compound, space group, case, theory, remark, result
Sr2Pt4NiGe3, "P-4m2, tetragonal", -, LAK, -, DOS near EF (about ±0.4 eV) 0.685 states/eV per atom
1T-VS2, P-3m1, "C substituting for S, 1 in 18", r²SCAN+D3(BJ), -, DOS near EF (about ±0.4 eV) 0.411 states/eV per atom; degree of spin polarisation around EF 65.00 %; net spin magnetic moment per cell 7.041 μ_B; largest atomic spin magnetic moment 1.128 μ_B
Ta2Nb2CN3, "P-3m1, trigonal", "oxygen replacing nitrogen (ON) (next to 6 Ta), 8.33% O-doped", AM05, -, DOS near EF (about ±0.4 eV) 0.348 states/eV per atom
SrRh2SiGe, "I4mm, tetragonal", "arsenic replacing germanium (AsGe), 1-in-5 replacement", GAM, -, DOS near EF (about ±0.4 eV) 0.407 states/eV per atom
Au4Cu3In, "C2/m, monoclinic", "neutral gold-on-indium antisite (AuIn), supercell of 32 atoms", r²SCAN+SOC, doubtful, DOS near EF (about ±0.4 eV) 0.301 states/eV per atom
Pt16Au2Ag9, "Cm, monoclinic", dopant pair: middle, DFT-PBEsol, -, DOS near EF (about ±0.4 eV) 0.939 states/eV per atom; defect pairing energy (negative when pairing is favourable) 0.008 eV
Bi4P3Se, "Pm, monoclinic", -, DFT-r2SCAN, -, DOS near EF (about ±0.4 eV) 0.332 states/eV per atom
TiNb2Al9, "Fmmm, orthorhombic", "neutral niobium vacancy defect (VNb), supercell of 36 atoms", DFT-r2SCAN, -, DOS near EF (about ±0.4 eV) 0.302 states/eV per atom